Computed values

HSE06 on r2SCAN geometries gives a Ga atom (bonded to 4 O; 3.74 Å from the defect) at interstitial H (charge -1; as a hydroxyl; nearest metals Zn at 2.5 Å, Ga at 2.5 Å, Ga at 2.6 Å, Ga at 2.6 Å and Ga at 2.8 Å) in a-GaZnO (Ga:Zn = 5:1) (remark: such values missed their lab check; a learned potential made the glass; metals trap two of the electrons) a quadrupole interaction constant C_Q of the ⁷¹Ga nucleus of -18.4 MHz.